Compound & Functional & Calculated band gap [eV] & experimental value \\
\hline
cubic SnBaO$_3$ & hybrid DFT (HSE06) & 2.6 & band gap = 3.1 eV (perovskite) \\